Ta₅Ti₃C₈ [R3m, No. 160] | mBEEF | electronic density of states near the Fermi level (within about 0.4 eV) 0.280 states/eV per atom
LaPt₃PdB [P-31m, No. 162] | DFT-PBEsol | electronic density of states near the Fermi level (within about 0.4 eV) 0.340 states/eV per atom
Sr₇Pd₂Ag₂ [Imm2, No. 44], neutral point defect V(Sr) (next to 3 Ag and 2 Pd), 33 atoms per supercell | DFT-PBEsol (remark: doubtful: a label or description may not fit the structure that was computed) | electronic density of states near the Fermi level (within about 0.4 eV) 0.558 states/eV per atom
Mg₈LaZn₄ [I4/mmm, No. 139], neutral point defect Zn(La), 52 atoms per supercell | DFT (LDA) | electronic density of states near the Fermi level (within about 0.4 eV) 0.371 states/eV per atom
NbMo₁₁Al₄ [I-42m, No. 121], neutral point defect V(Mo) (site 1 of 3), 32 atoms per supercell | SOGGA11 | electronic density of states near the Fermi level (within about 0.4 eV) 0.602 states/eV per atom
Pt13Ni3 [Amm2], Au substituting for Ni (next to 2 Ni and 10 Pt), 1 in 6 | DFT-HSE06 | electronic density of states near the Fermi level (within about 0.4 eV) 0.609 states/eV per atom | spin polarization near EF -21.55 % | cell spin magnetic moment 15.99 μB | maximum spin magnetic moment on a single atom 1.479 μB
Pd₃Mg [Fmmm, No. 69] | DFT-PBEsol | electronic density of states near the Fermi level (within about 0.4 eV) 0.811 states/eV per atom | G_VRH 52.05 GPa | isotropic Young's modulus in the Voigt–Reuss–Hill (VRH) scheme 140.1 GPa | ν (Hill average) 0.346 | polycrystalline longitudinal elastic wave velocity vl 4.814 km/s | shear sound speed (polycrystalline) 2.336 km/s
Ca₃Au₂AgIn₃ [P31m, No. 157], neutral point defect V(Au), 27 atoms per supercell | DFT-PBEsol | electronic density of states near the Fermi level (within about 0.4 eV) 0.539 states/eV per atom
NiAgS₄ [P2/c, No. 13], neutral point defect Ni(Ag), 24 atoms per supercell | r2SCAN+rVV10 | electronic density of states near the Fermi level (within about 0.4 eV) 0.482 states/eV per atom
Mn₃Co₂IrSi₆ [C2/m, No. 12] | r2SCAN+rVV10 | electronic density of states near the Fermi level (within about 0.4 eV) 0.295 states/eV per atom
Sc2AsSe [P63/mmc], Bi substituting for Sc, 25% Bi | mBEEF | electronic density of states near the Fermi level (within about 0.4 eV) 0.444 states/eV per atom
Nb5Si3 [Fmmm], As substituting for Si (9-fold site), 1 in 12 | DFT-r2SCAN | electronic density of states near the Fermi level (within about 0.4 eV) 0.426 states/eV per atom